DFT results

ordered Ga0.5Al0.5Te0.5S0.5 [P3m1] by r2SCAN+rVV10 -> elastic constant (C11) 96.9 GPa, elastic constant (C12) 25.2 GPa, elastic constant (C13) 10.9 GPa, elastic constant (C33) 27.0 GPa, elastic constant (C44) 7.7 GPa, elastic constant (C14) 4.5 GPa
SiO2 [Pmma] by r2SCAN shifted to the HSE06 gap -> refractive index at long wavelengths 1.39, electronic permittivity 1.94, refractive index at 589 nm 1.40, birefringence at long wavelengths 0.002, birefringence at 589 nm 0.002, Abbe number 87; vs expt.: SiO2 (amorphous): electronic permittivity 2.15 (high-frequency dielectric constant); SiO2 (amorphous, fused silica): refractive index 1.459 (fiber); SiO2 (phase not stated): size of the birefringence 0.009
Ir1 Mg13 [C2/m] by DFT-r2SCAN -> width of hyperbolic range 0.00 eV, mean interband ε2 from 800 to 2500 nm 65
Al7 Ba2 Sn1 [P-4m2] by DFT-r2SCAN -> colour CIELAB (L*) 83, colour CIELAB (a*) -1, colour CIELAB (b*) -2, colour CIELAB (C*) 2
La4Ti3O12 [P-1] by DFT-r2SCAN -> elastic constant (C11) 238 GPa, elastic constant (C12) 89.0 GPa, elastic constant (C13) 98.6 GPa, elastic constant (C22) 166 GPa, elastic constant (C23) 83.9 GPa, elastic constant (C33) 248 GPa
Nb1 Ni2 Sc1 Sn2 [Pmn2_1] by DFT-r2SCAN -> field gradient Vzz (Sc) 1.01 ×10²¹ V/m², field gradient's asymmetry (Sc) 0.20, quadrupole coupling size (Sc) 5.40 MHz, highest NQR line (Sc) 1.15 MHz, field gradient Vzz (Nb) -2.20 ×10²¹ V/m², field gradient's asymmetry (Nb) 0.29
chromium disilicide [I4/mmm] by DFT-r2SCAN -> elastic constant (C11) 382 GPa, elastic constant (C12) 127 GPa, elastic constant (C13) 104 GPa, elastic constant (C33) 510 GPa, elastic constant (C44) 234 GPa, elastic constant (C66) 200 GPa
As1 O6 Sr2 Y1 [R-3] by DFT-r2SCAN -> energy of formation -2.85 eV/atom
Ba1 Br6 Ca1 Sr1 [P-31c] by r2SCAN+SOC -> valence spin splitting 0.00 meV, valence spin splitting coefficient α 0.00 eV Å, conduction spin splitting 0.00 meV, conduction spin splitting coefficient α 0.00 eV Å
As2 Hf1 Sn1 [P-6m2] by DFT-r2SCAN -> permittivity at 633 nm (ε1) 13, permittivity at 633 nm (ε2) 24
C3H6N2O [I4_1/a] by r2SCAN+rVV10 -> nearest neighbours (H–N) 1.02 Å, nearest neighbours (C–H) 1.09 Å, nearest neighbours (C–O) 1.24 Å
In4 Pd2 Sc1 [P4/mmm] by DFT-r2SCAN (remark: metallic, and in good metals electrons carry most of the heat) -> bulk over shear modulus 2.32, longitudinal sound speed 4.21 km/s, transverse sound speed 2.20 km/s, mean sound speed 2.47 km/s, Debye temperature 269 K, minimum lattice thermal conductivity 0.64 W/(m K)